r²SCAN predicts that monoclinic FrSc5S8 (C2/m) has an average volume per atom of 23.3 Å^3/atom.
r²SCAN predicts that orthorhombic Ag5ZnGa2 (Immm) has an EFG V_zz (Zn) of -1.25 ×10²¹ V/m², a Zn quadrupolar asymmetry parameter η_Q of 0.40, a Zn quadrupolar coupling constant C_Q (absolute value) of 3.69 MHz, a highest Zn NQR frequency of 1.08 MHz, an EFG V_zz (Ga) of 4.30 ×10²¹ V/m² and a Ga quadrupolar asymmetry parameter η_Q of 0.27.
r²SCAN gives MgPd5Ga (P4/mmm) an ω_p of 4.97 eV, a root-mean-square Fermi velocity of 6.18 ×10⁵ m/s, a ρ·λ of 13.7 ×10⁻¹⁶ Ω m², a lowest plasma frequency ω_p of 4.78 eV, a plasma frequency along the direction where it is highest of 5.06 eV and a product of resistivity and electron mean free path along the most favourable axis of 13.5 ×10⁻¹⁶ Ω m².
r²SCAN predicts that tetragonal LaAg2PuO2Te2 (P4mm) has an average volume per atom of 21.8 Å^3/atom.